{"formula": "P_C–H complex near the interface between SiO2 and the polar faces of 4H-SiC", "case": "3.8 Å into the 4H-SiC from interface 1, the Si face, (0001), of 4H-SiC against SiO2", "xc": "HSE", "remark": "one site in one model; shallow levels aren't counted; the passivant doesn't stay bonded at the defect", "stable charge state in the p-type limit (E_F at the top of the 4H-SiC valence band) [e]": 2, "equilibrium defect charge with E_F aligned to the bottom of the conduction band of 4H-SiC [e]": 0.00}